First-principles data

compound; space group; case; functional; remark; result
MgCp2 adsorbed on bare θ-TaN(0001), ending in Ta; -; coverage 1.12 per nm², intact; vdW-DF2; "the same calculation in r2SCAN+rVV10 missed its lab check; partly dissociated, with a bond stretched by over 18%; the surface is metastable, as it has a lower form; at best metastable, as a reacted form is lower in r2SCAN+rVV10"; adsorption energy, negative when adsorption is favourable -1.48 eV
Mo(110) with half a monolayer of O adsorbed at three-fold hollows in a (2×1) pattern; -; "C atom (in C4H10AlO; bonded to H, O and 2 C) of reacted AlMe2(OiPr) (split into C4H10AlO (on Mo and O) and CH3 (on Mo)), coverage 0.89 per nm²"; PBEsol ΔSCF on r2SCAN+rVV10 geometries; "not checked against measurements; other products may be lower"; core-level C 1s binding-energy shift (relative to C bonded to H, O and 2 C in gaseous AlMe2(OiPr), after adding the adsorbate-free surface's work function) -0.37 eV
surface-bound (CH3)3CNH2 on silicon-terminated Mo3Si(110); -; -; rev-vdW-DF2; -; "minimum adsorbate–surface N–Mo distance 2.36 Å; r_max(C–C), adsorbate-internal bonds 1.54 Å; length of the C–N bond in the adsorbed state 1.51 Å"
CaZnSn; P63/mmc; r2SCAN structure; r2SCAN + SOC; -; "resistivity–mean free path product for transport along a, constant-λ approximation 91.8 ×10⁻¹⁶ Ω m²; ρ₀λ product along c (constant mean free path approximation) 314 ×10⁻¹⁶ Ω m²; resistivity times electron mean free path (same λ for all states, from the directional mean of the conductivity) 120 ×10⁻¹⁶ Ω m²"
low-density amorphous structure of InGaZnO4 at 5.53 grams per cubic centimetre; -; "Zn atom (neighbours O at 1.90, 2.05, 2.24 and 2.30 Å; H at 1.66 Å; nearest metal In at 3.07 Å; 1.66 Å from the defect) at interstitial H (charge -1; as H on metal; nearest metals Zn at 1.7 Å, In at 1.9 Å, Zn at 3.0 Å, Ga at 3.3 Å and Ga at 3.5 Å)"; HSE06 ΔSCF on r2SCAN geometries; "not checked against measurements; a learned potential made the glass; usually not the lowest form at this charge; without the cell's charged background, about 0.2 eV higher per unit of positive charge"; E_B(Zn 2p) − ⟨E_B(Zn 2p, defect-free film)⟩ 0.04 eV
5-layer stack of WS2 in AbA BaB CbC BcB CbC stacking; -; sites lettered from the bottom, anions in capitals; LDA; not checked against measurements; "vertical distance between the adjacent surface atomic planes of layers 1 and 2, counted from the bottom 2.947 Å; vertical distance between the adjacent surface atomic planes of layers 2 and 3, counted from the bottom 2.941 Å; vertical distance between the adjacent surface atomic planes of layers 3 and 4, counted from the bottom 2.952 Å; vertical distance between the adjacent surface atomic planes of layers 4 and 5, counted from the bottom 2.948 Å"
bare W(110); -; "surface W atom (bonded to 10 W, and to N of the adsorbate; 0.1 Å above the adsorbate-free surface's top heavy atom; one of 3 alike) beside the adsorbed product of the step Hf(NMe2)4 → Hf(NMe2)3* + NMe2*, coverage 0.88 per nm²"; r2SCAN on r2SCAN+rVV10 geometries; the product may have lower forms; "Bader effective charge of tungsten in the ground state 0.20 e; QTAIM charge of W in the presence of the core hole, including the hole's charge -0.40 e"
a 6-atom Ni cluster on hydroxylated α-Al2O3(0001), with 15.3 bridging OH per nm²; -; lowest form found, unreacted with the surface; rev-vdW-DF2; "the same calculation in r2SCAN+rVV10 missed its lab check; the program warned about an electronic state; a cluster changed between flat and heaped in this method; the flat form isn't level"; "E_b/n relative to isolated adatoms (positive = attractive) 1.58 eV; E_f/atom, referenced to the bulk metal 1.98 eV; per-atom atomization energy of the supported cluster, to free atoms and the bare surface 2.89 eV; splitting energy into 4-atom + 2-atom adsorbed clusters 2.48 eV; splitting energy into 3-atom + 3-atom adsorbed clusters 2.97 eV"